crystal, functional, Nb-Cl distance to the leaving ligand in the reactant [Å], total Wiberg-Mayer bond order to the leaving ligand, relaxed force constant of the bond that breaks [N/m], Bader charge on the leaving ligand in the reactant [e], electronic dissociation energy to unrelaxed fragments [kJ/mol]
gas-phase reaction NbOCl3 → NbOCl2 + Cl, PBE0-D3(BJ), 2.276, 0.97, 268, -0.54, 458